Computed values

Compound & Case & Theory & Remark & Result \\
\hline
amorphous In-Ga oxide (In:Ga = 3:1) & O atom (bonded to 3 In and 1 Ga; 3.63 Å from the defect) at interstitial H (charge +1; as a hydroxyl; nearest metals In at 2.7 Å, In at 2.8 Å, In at 2.8 Å, In at 3.0 Å and In at 3.0 Å) & r²SCAN & such values missed their lab check; a learned potential made the glass; includes a lasting rearrangement of the glass & quadrupole coupling C_Q of ¹⁷O 1.61 MHz; field-gradient asymmetry η 0.44 \\
gaseous Ta(OH)2 & name: dihydroxotantalum & ωB97M-V//ωB97X-D3(BJ) & a ground state's spin is unsure & Ta 6s share of the orbital emptied by vertical ionization 65 %; Ta 5d share of the orbital emptied by vertical ionization 34 %; root-mean-square radius of the orbital emptied by vertical ionization 1.8 Å \\
N$_2$O adsorption on Si(100)-2×1 with a single H on each atom of every dimer & coverage 0.85 per nm², reacted: split into N2 (unbound) and O (on Si), 1 N-O bond opened & RPBE-D3//r2SCAN+rVV10 & not checked against measurements; other products may be lower & reactive adsorption energy from the gas (negative if exothermic) -4.06 eV \\
the gas-phase dissociative electron attachment e⁻ + FeCl3 → FeCl2 + Cl⁻ & - & CCSD(T)//ωB97X-D3(BJ) & not checked against measurements & thermochemical threshold energy at 0 K -1.08 eV \\